Task: estimate the r2SCAN result for defect complex of Al_In and H near the interface of amorphous HfO2 on amorphous In2O3 (3.0 Å deep in a-In2O3, measured from interface 1) (remark: one site in one model; a metastable level in HSE06; the glass itself may hold the carrier; involves a charge at which the stack's own anions bond to each other; its depth differs with its charge; the same calculation in HSE06 missed its lab check).
Answer: (+3/+2) charge transition level above the VBM of amorphous In2O3 1.06 eV